According to PBEsol, KNiP3 (I-4m2, no. 119) has a net magnetic moment μ of 0.0 μ_B/atom. At the r2SCAN level, ThCo2B2C (I4/mmm) shows a r2SCAN electron-phonon resistivity at 300 K in the lowest-resistivity direction of 23.19 uOhm cm, a resistivity anisotropy ρ_max/ρ_min (r2SCAN) of 1.07, an electrical resistivity due to phonon scattering at 77 K, calculated with Ziman's formula and the r2SCAN functional of 3.32 uOhm cm, a phonon-limited (1/ρ)(dρ/dT) at T = 300 K from r2SCAN of 0.41 % per K, a r2SCAN Drude scattering time τ at 300 K of 18.2 fs and a plasma energy ħω_p (r2SCAN) of 3.32 eV. According to r2SCAN+rVV10, BrIZn (P222_1, no. 17) has a calculated density of 4.63 g/cm³, a signed distance to the hull of all other phases (positive above) of 8 meV per atom and a cohesive energy (E_coh) of 2.37 eV per atom. At the PBEsol with the coupling to phonons, with spin-orbit coupling level, ReTc3 (Pm-3m, no. 221) shows a γ (with SOC) of 22.10 mJ/(mol K²). At the r2SCAN level, Al2B2EuO7 (R32, no. 155) (remark: the magnetic order is undecided) shows a maximum on-site magnetic moment of 6.79 μ_B, a spontaneous magnetization of 0.49 T and a lowest energy among non-FM spin configurations, referenced to FM of 0.0 meV per magnetic atom. At the r2SCAN+rVV10 level, CeLiNO (P4/nmm, no. 129) (non-spin-polarized) shows a formation energy from the elements of -1.9 eV per atom. At the r2SCAN+rVV10 level, SrTe3 (Cmcm, no. 63) shows a formation energy from the elements of -0.9 eV per atom. At the phonons alone in PBEsol, at 300 K level, CaGe2Ni2 (I4/mmm, no. 139) shows an electron mean free path at 300 K of 6.2 nm. According to r2SCAN+rVV10, Li4ZnO3 (Pmn21) has a net magnetic moment μ of 0.0 μ_B/atom. According to r2SCAN+rVV10, BInO2 (P2_1, no. 4) has a low-frequency dielectric constant of 11. According to r2SCAN, Ca5Hg3 (I4/mcm, no. 140) has a spin polarization P of the electric current (P < 0 for minority spin) of 0.0 %, a smallest principal value of the plasma frequency tensor of 2.70 eV, an intraband plasma frequency maximised over crystal directions of 3.09 eV, a ρλ product of 23.6 10⁻¹⁶ Ω m², a resistivity × electron MFP, best axis of 20.6 10⁻¹⁶ Ω m² and a ρ × λ (worst-case axis) of 25.5 10⁻¹⁶ Ω m². At the DD-r2SCANH with spin-orbit coupling level, LiCu2Br3 (Imm2) shows an offset of the lowest direct gap above the band gap computed with DD-r²SCANH of 0.00 eV.